First-principles data

- Si0.5Ge0.5(100)-(2×1), with one H on each dimer atom, then modified (added O: 6.5 per nm²), recoil ejection of SiH from the surface, kick along the outward normal to the group SiH as a whole, which has 3 Si-O bonds to the surface and whose Si lies 1.21 Å below the highest atom, 1.22 nm² cell at 0 K, one trajectory after a recoil of 19.42 eV, the departing fragment being the kicked atoms with any ligands that hung on them, less any that have broken away: r2SCAN molecular dynamics restoring (binding) force on the ejecting fragment at 4.81 fs 8.25 eV/Å, restoring (binding) force on the ejecting fragment at 9.77 fs 10.69 eV/Å, restoring (binding) force on the ejecting fragment at 16.8 fs 9.15 eV/Å, restoring (binding) force on the ejecting fragment at 25.07 fs 8.22 eV/Å, restoring (binding) force on the ejecting fragment at 47.26 fs 0.47 eV/Å
- rearranged amorphous Al2O3 with OH, recoil ejection of Al(OH) from the surface, kick along the outward normal to the group Al(OH) as a whole, which has 3 Al-O bonds to the surface and whose Al lies 1.63 Å below the highest atom, 1.11 nm² cell at 0 K, one trajectory after a recoil of 17.14 eV, the departing fragment being the kicked atoms with any ligands that hung on them, less any that have broken away: r2SCAN molecular dynamics (remark: a learned potential made the glass) restoring (binding) force on the ejecting fragment at 6.26 fs 5.46 eV/Å, restoring (binding) force on the ejecting fragment at 12.77 fs 6.48 eV/Å, restoring (binding) force on the ejecting fragment at 19.71 fs 6.77 eV/Å, restoring (binding) force on the ejecting fragment at 28.73 fs 6.56 eV/Å, restoring (binding) force on the ejecting fragment at 40.56 fs 5.96 eV/Å, restoring (binding) force on the ejecting fragment at 58.51 fs 1.68 eV/Å
- a-SiO2 bearing 4.1 Si–CH3 groups per nm², recoil ejection of Si(CH3)2 from the surface, kick along the outward normal to the group Si(CH3)2 as a whole, which has 2 Si-O bonds to the surface and whose Si lies 2.64 Å below the highest atom, 1.45 nm² cell at 0 K, one trajectory after a recoil of 15.83 eV, the departing fragment being the kicked atoms with any ligands that hung on them, less any that have broken away: r2SCAN molecular dynamics (remark: a learned potential made the glass) restoring (binding) force on the ejecting fragment at 72.18 fs 0.72 eV/Å, restoring (binding) force on the ejecting fragment at 89.35 fs 4.14 eV/Å, restoring (binding) force on the ejecting fragment at 116.35 fs -0.18 eV/Å, restoring (binding) force on the ejecting fragment at 150.71 fs 1.20 eV/Å, restoring (binding) force on the ejecting fragment at 189.79 fs -0.21 eV/Å, restoring (binding) force on the ejecting fragment at 233.27 fs 0.44 eV/Å